First-principles data

- Cd2Ir2O7 (Fd-3m): DFT-r2SCAN bulk modulus 191 GPa
- CeZr11O24 (Cm): DFT-r2SCAN bulk modulus 184 GPa
- YZr4Ru5 (R-3m): DFT-r2SCAN bulk modulus 173 GPa
- Cs2CaCl4 (I4/mmm): r2SCAN+rVV10 bulk modulus 22 GPa
- AgSb4Se7 (P-3m1): r2SCAN+rVV10 bulk modulus 39 GPa
- Cs3Hg4 (C2/m): r2SCAN+rVV10 bulk modulus 8 GPa
- Tl3NbS4 (I-43m): r2SCAN+rVV10 bulk modulus 28 GPa
- YPd2Cu2Ag (Imm2): DFT-r2SCAN bulk modulus 131 GPa